Q: What does DFT (r2SCAN) give for BaThP2O8 [C2/c]?
A: The centre wavenumber of the strongest Raman band is 951 cm^-1, the % of total integrated Raman intensity in the dominant peak is 25, the absolute Raman efficiency of the dominant peak is 51 ×10⁻⁹ per cm per sr, the Raman efficiency summed over all modes is 200 ×10⁻⁹ per cm per sr and the average electronic dielectric constant is 3.15.

Q: What does DFT (r2SCAN) give for Ga7AlO12 [P-1]?
A: The centre wavenumber of the strongest Raman band is 773 cm^-1, the % of total integrated Raman intensity in the dominant peak is 19, the absolute Raman efficiency of the dominant peak is 26 ×10⁻⁹ per cm per sr, the Raman efficiency summed over all modes is 140 ×10⁻⁹ per cm per sr and the average electronic dielectric constant is 3.66.

Q: What does DFT (r2SCAN) give for LaKO2 [R-3m]?
A: The centre wavenumber of the strongest Raman band is 280 cm^-1, the % of total integrated Raman intensity in the dominant peak is 96, the absolute Raman efficiency of the dominant peak is 250 ×10⁻⁹ per cm per sr, the Raman efficiency summed over all modes is 260 ×10⁻⁹ per cm per sr and the average electronic dielectric constant is 3.47.

Q: What does r2SCAN+rVV10 and r2SCAN give for ordered W0.5Mo0.5S2 [P-6m2]?
A: The centre wavenumber of the strongest Raman band is 424 cm^-1, the % of total integrated Raman intensity in the dominant peak is 31, the absolute Raman efficiency of the dominant peak is 1200 ×10⁻⁹ per cm per sr, the Raman efficiency summed over all modes is 4000 ×10⁻⁹ per cm per sr and the average electronic dielectric constant is 11.21.

Task: estimate the DFT (r2SCAN) result for rubidium difluoroiodate [Pca21].
Answer: centre wavenumber of the strongest Raman band 812 cm^-1, % of total integrated Raman intensity in the dominant peak 25, absolute Raman efficiency of the dominant peak 230 ×10⁻⁹ per cm per sr, Raman efficiency summed over all modes 900 ×10⁻⁹ per cm per sr and average electronic dielectric constant 2.56

Task: estimate the DFT (r2SCAN) result for barium zinc niobate [P-3m1].
Answer: centre wavenumber of the strongest Raman band 785 cm^-1, % of total integrated Raman intensity in the dominant peak 53, absolute Raman efficiency of the dominant peak 340 ×10⁻⁹ per cm per sr, Raman efficiency summed over all modes 640 ×10⁻⁹ per cm per sr and average electronic dielectric constant 4.72

Task: estimate the r2SCAN+rVV10 and r2SCAN result for BaTe3 [P-421m].
Answer: centre wavenumber of the strongest Raman band 144 cm^-1, % of total integrated Raman intensity in the dominant peak 49, absolute Raman efficiency of the dominant peak 86000 ×10⁻⁹ per cm per sr, Raman efficiency summed over all modes 170000 ×10⁻⁹ per cm per sr and average electronic dielectric constant 11.25

Q: What does DFT (r2SCAN) give for LaYO4 [Cm]?
A: The centre wavenumber of the strongest Raman band is 853 cm^-1, the % of total integrated Raman intensity in the dominant peak is 57, the absolute Raman efficiency of the dominant peak is 590 ×10⁻⁹ per cm per sr, the Raman efficiency summed over all modes is 1000 ×10⁻⁹ per cm per sr and the average electronic dielectric constant is 4.04.

Q: What does DFT (r2SCAN) give for ordered MgSe0.5S0.5 [P3m1]?
A: The centre wavenumber of the strongest Raman band is 280 cm^-1, the % of total integrated Raman intensity in the dominant peak is 45, the absolute Raman efficiency of the dominant peak is 31 ×10⁻⁹ per cm per sr, the Raman efficiency summed over all modes is 68 ×10⁻⁹ per cm per sr and the average electronic dielectric constant is 4.01.

Task: estimate the DFT (r2SCAN) result for Na3VO4·3H2O [R3].
Answer: centre wavenumber of the strongest Raman band 344 cm^-1, % of total integrated Raman intensity in the dominant peak 15, absolute Raman efficiency of the dominant peak 61 ×10⁻⁹ per cm per sr, Raman efficiency summed over all modes 390 ×10⁻⁹ per cm per sr and average electronic dielectric constant 2.64

Q: What does r2SCAN+rVV10 and r2SCAN give for HgBaS2 [Pmc21]?
A: The centre wavenumber of the strongest Raman band is 310 cm^-1, the % of total integrated Raman intensity in the dominant peak is 32, the absolute Raman efficiency of the dominant peak is 2700 ×10⁻⁹ per cm per sr, the Raman efficiency summed over all modes is 8400 ×10⁻⁹ per cm per sr and the average electronic dielectric constant is 6.12.

Task: estimate the DFT (r2SCAN) result for ordered Hf0.5Zr0.5SiO4 [I-4m2].
Answer: centre wavenumber of the strongest Raman band 1018 cm^-1, % of total integrated Raman intensity in the dominant peak 33, absolute Raman efficiency of the dominant peak 80 ×10⁻⁹ per cm per sr, Raman efficiency summed over all modes 240 ×10⁻⁹ per cm per sr and average electronic dielectric constant 3.79